Simulation summary

CH₂C(CH)N adsorbed on the (111) facet of CoSi₂ with Si as the terminating layer by rev-vdW-DF2 -> d_C–N of the adsorbed species 1.33 angstrom